Computed values

Zr3Co3ZnHg2 in Amm2, #38 | LDA | calculated electronic band gap: 0.00 eV
InAl4Sb5 in I-4m2, #119 | HSE | calculated electronic band gap: 1.63 eV